Computed values

Q: What does DFT-HSE06 give for a neutral Al vacancy defect (VAl) (5-fold site) in Sr2Ag4ZnAl3 [P-4m2, #115] (40-atom host supercell)?
A: The density of states within about 0.4 eV of the Fermi level is 0.449 states/eV per atom.

Q: What does DFT-r2SCAN give for As-site Sb (SbAs) in BaTaRuAs2 [I-4m2, #119] (1 of 10 replaced)?
A: The density of states within about 0.4 eV of the Fermi level is 0.488 states/eV per atom.

Q: What does DFT-HSE06 give for HgSbP [P3m1, #156]?
A: The density of states within about 0.4 eV of the Fermi level is 0.254 states/eV per atom.

Task: estimate the DFT-PBEsol result for Y-site Sr (SrY) in YFeC [P42/mmc, #131] (1 of 8 replaced).
Answer: density of states within about 0.4 eV of the Fermi level 0.797 states/eV per atom, spin polarisation near the Fermi level -36.11 % and largest spin moment on one atom 1.234 μB

Task: estimate the HISS result for LaPtGe3 [P2/m, #10].
Answer: density of states within about 0.4 eV of the Fermi level 0.241 states/eV per atom

Q: What does BEEF-vdW give for a neutral Al-on-Fe antisite (next to 8 Fe) in Fe3Al [Fm-3m] (32-atom cell)?
A: The density of states within about 0.4 eV of the Fermi level is 1.005 states/eV per atom, the spin polarisation near the Fermi level is -48.36 %, the net spin moment of the cell is 45.7 μB and the largest spin moment on one atom is 2.460 μB.

Q: What does DFT-PBEsol give for HfSbTe [C2/m]?
A: The density of states within about 0.4 eV of the Fermi level is 0.200 states/eV per atom.

Q: What does DFT-PBEsol give for neutral antisite Mn on the Ni sublattice (MnNi) in MnPd9Ni2 [P4/mmm, #123] (48-atom host supercell)?
A: The density of states within about 0.4 eV of the Fermi level is 1.327 states/eV per atom, the spin polarisation near the Fermi level is -20.84 %, the net spin moment of the cell is 33.89 μB and the largest spin moment on one atom is 3.905 μB.

Q: What does r²SCAN+D3(BJ) give for Mo-site Ta (Ta_{Mo}) (next to 4 S and 2 Se) in MoVS3Se [P1, #1] (1 of 4 replaced)?
A: The density of states within about 0.4 eV of the Fermi level is 0.392 states/eV per atom, the spin polarisation near the Fermi level is -25.76 %, the net spin moment of the cell is 3.696 μB and the largest spin moment on one atom is 0.967 μB.

Task: estimate the DFT-r2SCAN result for neutral antisite Sn on the Te sublattice (SnTe) (site 4 of 4) in Zr3SnTe8 [P63mc, #186] (24-atom host supercell).
Answer: density of states within about 0.4 eV of the Fermi level 0.366 states/eV per atom

Task: estimate the r²SCAN+rVV10 result for a neutral Si vacancy in SiBi3O7 [P63] (44-atom cell).
Answer: density of states within about 0.4 eV of the Fermi level 0.045 states/eV per atom

Q: What does DFT-HSE06 give for Hf2ZrNbN4 [R-3m, #166] (remark: doubtful)?
A: The density of states within about 0.4 eV of the Fermi level is 0.295 states/eV per atom.

Task: estimate the DFT-PBEsol result for Nb-site As (AsNb) in A15 triniobium aluminide [Pm-3n, #223] (1 of 24 replaced).
Answer: density of states within about 0.4 eV of the Fermi level 1.032 states/eV per atom

Task: estimate the DFT-PBEsol result for Hf-site Zr (Zr_{Hf}) in VHf2TaC4 [R-3m, #166] (1 of 8 replaced).
Answer: density of states within about 0.4 eV of the Fermi level 0.331 states/eV per atom

Task: estimate the DFT-r2SCAN result for Si-site Ge (GeSi) in Mg3Si2 [P4/mbm, #127] (1 of 16 replaced).
Answer: density of states within about 0.4 eV of the Fermi level 0.263 states/eV per atom

Q: What does r²SCAN+rVV10 give for Fe-site Mn (MnFe) in FeIr3 [Pm-3m, #221] (1 of 8 replaced)?
A: The density of states within about 0.4 eV of the Fermi level is 0.893 states/eV per atom, the spin polarisation near the Fermi level is 29.56 %, the net spin moment of the cell is 28.04 μB and the largest spin moment on one atom is 3.420 μB.

Task: estimate the DFT-HSE06 result for In-site Ga (GaIn) (5-fold site) in Ba2Au4In3Sb [C222, #21] (1 of 9 replaced).
Answer: density of states within about 0.4 eV of the Fermi level 0.441 states/eV per atom

Task: estimate the DFT (LDA) result for Mg-site Ag (AgMg) in MgY4Ga3 [P4/mmm, #123] (1 of 4 replaced).
Answer: density of states within about 0.4 eV of the Fermi level 0.606 states/eV per atom

Task: estimate the DFT (LDA) result for Ge-site Sc (ScGe) in A15 niobium-germanium (doped with 25% scandium).
Answer: density of states within about 0.4 eV of the Fermi level 0.897 states/eV per atom

Q: What does DFT-r2SCAN give for MgRhPdZn [F-43m]?
A: The density of states within about 0.4 eV of the Fermi level is 0.289 states/eV per atom.

Q: What does DFT-HSE06 give for TaTi15Ru12Cu4 [Fmmm, #69]?
A: The density of states within about 0.4 eV of the Fermi level is 0.396 states/eV per atom.

Q: What does vdW-DF2 give for Mn2BrI5 [Amm2, #38]?
A: The density of states within about 0.4 eV of the Fermi level is 0.661 states/eV per atom, the spin polarisation near the Fermi level is 70.38 % and the largest spin moment on one atom is 3.697 μB.

Task: estimate the HSE06+D3(BJ) result for Pt5Se7STe2 [P1] (middle pair).
Answer: density of states within about 0.4 eV of the Fermi level 0.166 states/eV per atom

Task: estimate the LAK result for P-site Te (TeP) in SrAuP [Pmmm, #47] (doped with 25% tellurium).
Answer: density of states within about 0.4 eV of the Fermi level 0.292 states/eV per atom